DFT results

compound	system	functional	partial charge of the reacting W atom at the transition state from Bader analysis [e]	partial charge of the reacting Al atom at the transition state from Bader analysis [e]	partial charge of the reacting C atom at the transition state from Bader analysis [e]
clean W(110)	reaction AlMe2(OiPr) → AlC4H10O* + CH3* (AlMe2(OiPr) = isopropoxodimethylaluminium) at a full inhibitor layer of butanethiol (bound by BuSH → C4H9* + S* + ½ H2; 2.7 per nm²), less one molecule per cell,, 1.48 nm² surface unit cell	r2SCAN+rVV10	-0.17	2.03	-0.55